With r2SCAN, we obtain for Ba4Mo2Na2O11 [No. 38] an average QTAIM charge of Na of 0.87 e, an average QTAIM charge of Ba of 1.60 e, an average QTAIM charge of Mo of 2.78 e and an average QTAIM charge of O of -1.25 e. With r2SCAN+U, we obtain for Co3O7Ra2Y [No. 10] a density of states at the Fermi level with spin-orbit coupling of 0.07 per eV per atom. With r2SCAN, we obtain for CoGdGe [No. 62] (remark: metallic, and in good metals electrons carry most of the heat) a Pugh ratio (K/G) of 1.35, a compressional wave velocity of 4.26 km s⁻¹, a shear sound velocity of 2.60 km s⁻¹, a mean acoustic wave velocity of 2.87 km s⁻¹, a T_Debye of 324 K and a minimum lattice thermal conductivity κ_min of 0.76 W/(m K). With r2SCAN, we obtain for Fe9LaSc2 [No. 166] a per-atom electron population of the occupied Fe(3d) states of 6.8 and a centroid of the occupied Fe 3d PDOS (E_F = 0) of -2.21 eV. Calculations on Ca2Cu3Ge4Pd [No. 115] with r2SCAN yield a shortest Cu–Ge bond length of 2.39 Å, a shortest Pd–Ge bond length of 2.48 Å and a shortest Ca–Ge bond length of 3.19 Å. Calculations on BaCo4Sn12 [No. 204] with r2SCAN yield an orbital-resolved DOS at E_F for Ba 5d (eV⁻¹ per Ba atom) of 0.28, an orbital-resolved DOS at E_F for Co 3d (eV⁻¹ per Co atom) of 0.85, an orbital-resolved DOS at E_F for Sn 5s (eV⁻¹ per Sn atom) of 0.036 and an orbital-resolved DOS at E_F for Sn 5p (eV⁻¹ per Sn atom) of 0.29. Calculations on CoFe6 [No. 166] with r2SCAN yield a magnetic moment of 2.50 μB/atom. With r2SCAN, we obtain for Al3MnSc3Si2 [No. 189] a shear modulus of 77.1 GPa, an E-modulus of 185 GPa, a ν of 0.20, a ρ_calc of 3.54 g/cc, a bulk modulus (K) of 102 GPa and a universal anisotropy factor A_U of 0.33.